[DFT (r2SCAN)] ordered Ba₀.₅Ca₀.₅Sb₂ (Pm, monoclinic), +1.6% biaxial strain in the (001) plane (remark: doubtful): density of states within about 0.2 eV of the Fermi level = 0.153 states/eV per atom
[AM05] LiCu₃ intermetallic (I4/mmm, tetragonal): density of states within about 0.2 eV of the Fermi level = 0.284 states/eV per atom, mean Fermi velocity = 9.173 10⁵ m/s
[LDA (VWN)] hexagonal Pt₂Si, +3.6% uniaxial strain along [0001]: density of states within about 0.2 eV of the Fermi level = 0.219 states/eV per atom
[DFT (r2SCAN)] NiCoSi₂ (nickel cobalt silicide) (P4/mmm, tetragonal), on the lattice of RuCoSi2: density of states within about 0.2 eV of the Fermi level = 0.596 states/eV per atom, mean Fermi velocity = 4.042 10⁵ m/s
[SCAN] ZrW2Mo (P2/m), at 20 GPa: density of states within about 0.2 eV of the Fermi level = 0.661 states/eV per atom, mean Fermi velocity = 5.708 10⁵ m/s
[rev-vdW-DF2] Co₃GeNb₃Si₂Sn (Pm, monoclinic): density of states within about 0.2 eV of the Fermi level = 0.853 states/eV per atom
[DFT (r2SCAN)] In4NAs3 (Cmmm): density of states within about 0.2 eV of the Fermi level = 0.390 states/eV per atom
[DFT (PBE)] Ru₃PtPdNi intermetallic (Pmm2, orthorhombic), +2% biaxial strain in the (001) plane: density of states within about 0.2 eV of the Fermi level = 1.571 states/eV per atom, energy relative to the unstrained cell = 13.05 meV/atom, mean in-plane stress, positive in tension = 7.512 GPa
[DFT (PBEsol)] InCrF₄ (indium chromium fluoride) (P4̄3m, cubic): density of states within about 0.2 eV of the Fermi level = 0.977 states/eV per atom, spin polarisation near the Fermi level = 100 %
[DFT (PBEsol)] CaFe₂P₂ (calcium iron phosphide) (I4/mmm, tetragonal): density of states within about 0.2 eV of the Fermi level = 0.411 states/eV per atom
[RPBE] TiWCu₂ intermetallic (Pmm2, orthorhombic): density of states within about 0.2 eV of the Fermi level = 0.818 states/eV per atom, mean Fermi velocity = 3.710 10⁵ m/s
[DFT (PBE)] Mn₆GaBi intermetallic (P6̄m2, hexagonal): density of states within about 0.2 eV of the Fermi level = 0.930 states/eV per atom, spin polarisation near the Fermi level = -3.60 %, largest spin moment on one atom = 1.900 μB
[PBE+D3(BJ)] GeSc₂Se₂Te₂ (R3̄m, rhombohedral): density of states within about 0.2 eV of the Fermi level = 0.837 states/eV per atom
[RPBE] AuIn2Sn2 (Aea2), +1.5% biaxial strain in the (001) plane (remark: doubtful): density of states within about 0.2 eV of the Fermi level = 0.455 states/eV per atom
[AM05] L12 Co₃Ta: density of states within about 0.2 eV of the Fermi level = 1.013 states/eV per atom, mean Fermi velocity = 2.491 10⁵ m/s
[DFT (PBEsol)] TaS (tantalum sulfide) (P6̄m2, hexagonal): density of states within about 0.2 eV of the Fermi level = 0.597 states/eV per atom, mean Fermi velocity = 6.508 10⁵ m/s
[DFT (PBEsol)] Zr₃Mo₃GaSn intermetallic (R3, rhombohedral), +2.25% uniaxial strain along [1-100], other dimensions held: density of states within about 0.2 eV of the Fermi level = 1.079 states/eV per atom, energy relative to the unstrained cell = 5.132 meV/atom, uniaxial stress, positive in tension = 4.601 GPa
[PW91] C15 Ir₂Sr, +2% biaxial strain in the (001) plane, other dimensions held: density of states within about 0.2 eV of the Fermi level = 1.166 states/eV per atom, energy relative to the unstrained cell = 14.79 meV/atom, mean in-plane stress, positive in tension = 5.694 GPa
[DFT (r2SCAN)] Ba₂FeNbO₆ (barium iron niobium oxide) (P4/mmm, tetragonal), at 7.5 GPa: density of states within about 0.2 eV of the Fermi level = 0.135 states/eV per atom, spin polarisation near the Fermi level = -45.28 %, largest spin moment on one atom = 3.764 μB
[DFT (PBEsol)] InLiO (P4/mmm): density of states within about 0.2 eV of the Fermi level = 0.154 states/eV per atom
[DFT (PBE)] HfMoN₂ (hafnium molybdenum nitride) (P3̄m1, trigonal) (remark: doubtful): density of states within about 0.2 eV of the Fermi level = 0.427 states/eV per atom
[DFT (PBEsol)] WNi intermetallic (P4/mmm, tetragonal), +1.6% biaxial strain in the (001) plane: density of states within about 0.2 eV of the Fermi level = 0.863 states/eV per atom, mean Fermi velocity = 4.201 10⁵ m/s, mean in-plane stress, positive in tension = 6.481 GPa
[DFT (PBEsol)] Cd4SSe3 (P4/mmm) (remark: doubtful): density of states within about 0.2 eV of the Fermi level = 0.161 states/eV per atom
[AM05] NbWSi₄ (niobium tungsten silicide) (C2/m, monoclinic), -1% biaxial strain in the (001) plane: density of states within about 0.2 eV of the Fermi level = 0.263 states/eV per atom